With r²SCAN on HSE06 geometries, we obtain for nitrogen substituting for oxygen complexed with fluorine at an interstitial site in m-zirconium(IV) oxide (charge -1, spin 1/2, on the O site with 3 Zr at a mean 2.09 Å, about C1 symmetry, nucleus: F with 1 N at 2.16 Å, 3 Zr at 2.23 to 2.54 Å and 3 O at 2.36 to 2.47 Å, part of the defect, 2.16 Å from the atom with the most spin) (remark: this charge is never the stable one; in a test radical the isotropic part was over 25% off the all-electron value) an isotropic ¹⁹F hyperfine coupling a of 533 MHz and an axial ¹⁹F hyperfine coupling b (A∥ = a + 2b) of 149 MHz.
Calculations on lithium substituting for zinc complexed with fluorine at an interstitial site in monoclinic indium gallium zinc oxide in P2/m, No. 10 (Ga and Zn ordered in rows, charge -1, spin 1/2, about C1 symmetry, nucleus: F with 1 Li at 1.80 Å, 1 Ga at 1.87 Å and 1 Zn at 2.13 Å, part of the defect, 2.19 Å from the atom with the most spin) with PBEsol on HSE06 geometries (remark: in a test radical the isotropic part was over 25% off the all-electron value) yield an isotropic ¹⁹F hyperfine coupling a of 49.6 MHz and an axial ¹⁹F hyperfine coupling b (A∥ = a + 2b) of 166 MHz.
With DD-PBE0 on HSE06 geometries, we obtain for F on O's site next to F on O's site in HfO2 in Pca21 (charge -1, spin 1/2, on the O site with 3 Hf at a mean 2.10 Å and the O site with 4 Hf at a mean 2.18 Å, about C1 symmetry, nucleus: F with 3 Hf at 2.12 to 2.30 Å, 1 F at 2.24 Å and 2 O at 2.32 to 2.43 Å, part of the defect, 3.28 Å from the atom with the most spin) (remark: this charge is never the stable one; the electron may be partly the host's own) an isotropic ¹⁹F hyperfine coupling a of 71.7 MHz, an axial ¹⁹F hyperfine coupling b (A∥ = a + 2b) of 11.3 MHz and a net spin on the atom (in its Voronoi cell) of 0.019 electrons.
With DD-PBE0 on HSE06 geometries, we obtain for interstitial F next to interstitial O in zinc-blende SiGe in F-43m (an ordered alloy, charge 0, spin 1/2, about Cs symmetry, nucleus: F with 1 Si at 1.69 Å, part of the defect, 4.48 Å from the atom with the most spin) (remark: this charge is never the stable one; sensitive to the k-mesh) an isotropic ¹⁹F hyperfine coupling a of 16.0 MHz, an axial ¹⁹F hyperfine coupling b (A∥ = a + 2b) of 16.0 MHz and a net spin on the atom (in its Voronoi cell) of 0.010 electrons.